compound & space group & theory & Co–Ga nearest-neighbor distance [angstrom] & Ga–Ga nearest-neighbor distance [angstrom] & Dy–Ga nearest-neighbor distance [angstrom] \\
\hline
Dy2CoGa8 & P4/mmm & r²SCAN & 2.45 & 2.54 & 2.96 \\